Calculated properties

rhombohedral TiBaO$_3$, $\mathrm{Ir_{Ba}}$ center | HSE06 | nearest-neighbor Ir-O distance (charge state -1) 2.04 Å | off-centre displacement of the Ir atom at charge -1 1.66 Å
HfSiO$_4$ (I4$_1$/amd), $\mathrm{Ir_{Hf}}$ center | DD-RSH-CAM (remark: this charge state isn't settled) | nearest-neighbor Ir-O distance (charge state -3) 2.08 Å | off-centre displacement of the Ir atom at charge -3 0.71 Å | nearest-neighbor Ir-O distance (charge state -5) 2.08 Å | off-centre displacement of the Ir atom at charge -5 0.76 Å
TiZrPb$_2$O$_6$ (R3m), $\mathrm{Ir_{Pb}}$ center, site 3a, first coordination shell 9 × O, average site–O distance 2.77 Å | DD-RSH-CAM | nearest-neighbor Ir-O distance (charge state +4) 1.83 Å | off-centre displacement of the Ir atom at charge +4 0.51 Å | nearest-neighbor Ir-O distance (charge state +2) 1.87 Å | off-centre displacement of the Ir atom at charge +2 1.41 Å | nearest-neighbor Ir-O distance (charge state +1) 1.95 Å | off-centre displacement of the Ir atom at charge +1 1.35 Å